First-principles data

Ti₇C₃N₄ [R3m, rhombohedral], Zr_Ti defect (site 6 of 7), dopant: Zr, 4.76% by PBEsol -> electronic density of states near the Fermi level (within about 0.4 eV) 0.305 states/eV per atom
Sn₂PbSi₅ [Cm, monoclinic], Bi_Pb defect, 1 out of 4 by PBE -> electronic density of states near the Fermi level (within about 0.4 eV) 0.167 states/eV per atom
ilmenite TiFeO₃ [R3̄, rhombohedral], Feᵢ⁰ defect, supercell of 40 atoms by PBEsol -> electronic density of states near the Fermi level (within about 0.4 eV) 0.386 states/eV per atom, spin polarisation in the vicinity of the Fermi level -98.08 %, net magnetic moment of the simulation cell (spin only) 34 μB, maximum local spin moment 3.218 μB
Mg₂AgAu [P4/mmm, tetragonal] by PBEsol -> electronic density of states near the Fermi level (within about 0.4 eV) 0.286 states/eV per atom
TaWSe₄ [P6̄m2, hexagonal], Bi_Se defect (next to 3 Ta), dopant: Bi, 25% by PBEsol -> electronic density of states near the Fermi level (within about 0.4 eV) 0.229 states/eV per atom
Y2ClF, sheet by PBE (remark: doubtful) -> electronic density of states near the Fermi level (within about 0.4 eV) 0.941 states/eV per atom
ordered NbS₀.₅Se₁.₅ [P3m1, trigonal] by r²SCAN+D3(BJ) (remark: doubtful) -> electronic density of states near the Fermi level (within about 0.4 eV) 0.686 states/eV per atom
HfTaPtSe6, As substituting for Se (next to 1 Hf and 2 Ta) in a sheet, 1 in 18 by LDA (remark: doubtful) -> electronic density of states near the Fermi level (within about 0.4 eV) 0.312 states/eV per atom
Mg₅Au [R32, rhombohedral] by rVV10 (remark: doubtful) -> electronic density of states near the Fermi level (within about 0.4 eV) 0.345 states/eV per atom
LuLaPt₂Bi₂ [R3m, rhombohedral], Pb_Bi defect (4-fold site), dopant: Pb, 25% by PBE (remark: doubtful) -> electronic density of states near the Fermi level (within about 0.4 eV) 0.307 states/eV per atom
HfZrS3Te [P3m1], V substituting for Hf, 1 in 4 by r²SCAN+D3(BJ) (remark: doubtful) -> electronic density of states near the Fermi level (within about 0.4 eV) 0.330 states/eV per atom
Ti₃Co₃Ge₂Si [P3, trigonal], Ga_Ge defect (next to 6 Co and 3 Ti), 1 out of 6 by LDA -> electronic density of states near the Fermi level (within about 0.4 eV) 0.750 states/eV per atom
PtNi3Si4 [Pm], Co substituting for Ni (site 2 of 3), under -1.2% of biaxial strain in the (010) plane (on the ordered crystal's own axes), 16.7% Co by PBE -> electronic density of states near the Fermi level (within about 0.4 eV) 0.285 states/eV per atom
CoNiSi4 [P-1], neutral Ni vacancy, 36-atom cell by r2SCAN -> electronic density of states near the Fermi level (within about 0.4 eV) 0.183 states/eV per atom
Sr₂CaReS₆ [I4/m, tetragonal] by revPBE (remark: doubtful: the average over energy may be far from the value at the Fermi level itself, and can even change the other way) -> electronic density of states near the Fermi level (within about 0.4 eV) 0.525 states/eV per atom
In3NPAs [P3m1], Te substituting for As, 1 in 9 by LDA -> electronic density of states near the Fermi level (within about 0.4 eV) 0.110 states/eV per atom
Ga₅N₂PSbAs [Cm, monoclinic] by PBE (remark: doubtful) -> electronic density of states near the Fermi level (within about 0.4 eV) 0.090 states/eV per atom
Rh₂Bi [Fm3̄m, cubic] by LDA -> electronic density of states near the Fermi level (within about 0.4 eV) 0.548 states/eV per atom
AgAu₃ [P3̄m1, trigonal] by PBEsol -> electronic density of states near the Fermi level (within about 0.4 eV) 0.274 states/eV per atom, maximum zone-centre vibrational frequency of the computational cell 183.0 1/cm, alloy formation energy referenced to the P63/mmc phases of gold and silver -21.04 meV per atom
Zr3CN2 [P-1], S substituting for N (site 1 of 3), 1 in 8 by PBEsol -> electronic density of states near the Fermi level (within about 0.4 eV) 0.290 states/eV per atom
PdNb2O3S3 [Cm], neutral O interstitial, 27-atom cell by r²SCAN+D3(BJ) -> electronic density of states near the Fermi level (within about 0.4 eV) 0.106 states/eV per atom
costibite (cobalt sulfoantimonide) by PBE -> electronic density of states near the Fermi level (within about 0.4 eV) 0.238 states/eV per atom
Co₂Cu [P2/m, monoclinic] by r2SCAN -> electronic density of states near the Fermi level (within about 0.4 eV) 0.768 states/eV per atom, spin polarisation in the vicinity of the Fermi level -65.03 %, maximum local spin moment 1.936 μB
Zr₂Mo₂S₇Br [Pm, monoclinic], close dopant pair by PBE+D3(BJ) (remark: doubtful) -> electronic density of states near the Fermi level (within about 0.4 eV) 0.326 states/eV per atom
Sc₂PCl₃ [P4/mmm, tetragonal] by PW91 (remark: doubtful) -> electronic density of states near the Fermi level (within about 0.4 eV) 0.282 states/eV per atom
ordered Sr₀.₆₂₅Ca₀.₃₇₅ [I4/mmm, tetragonal] by PBEsol -> electronic density of states near the Fermi level (within about 0.4 eV) 1.122 states/eV per atom
iron palladium [R3̄m, rhombohedral] by r2SCAN -> electronic density of states near the Fermi level (within about 0.4 eV) 0.823 states/eV per atom, spin polarisation in the vicinity of the Fermi level -66.75 %, maximum local spin moment 3.234 μB; vs experimental value: FePd (CuAu type, P4/mmm): ordered moment = 2.9 μB (for Fe, ordered state)
Cu3SbSe4 [I-42m] by PBE+D3(BJ) -> electronic density of states near the Fermi level (within about 0.4 eV) 0.452 states/eV per atom
Cr3Si [Pm-3n], Al substituting for Si, 1 in 8 by optB86b-vdW -> electronic density of states near the Fermi level (within about 0.4 eV) 0.683 states/eV per atom
La₇RuPdTe₂ [Cm, monoclinic] by LDA (remark: doubtful: the average over energy may be far from the value at the Fermi level itself, and can even change the other way) -> electronic density of states near the Fermi level (within about 0.4 eV) 1.037 states/eV per atom
Ta₇W [Im3̄m, cubic], Ta_W⁰ defect, supercell of 32 atoms by PBE -> electronic density of states near the Fermi level (within about 0.4 eV) 1.214 states/eV per atom
ZnAl₂ [P3̄m1, trigonal], Ga_Al defect, 5.56% gallium-substituted, -3% equibiaxial strain in (0001) ∥ cubic {111} by PBE -> electronic density of states near the Fermi level (within about 0.4 eV) 0.325 states/eV per atom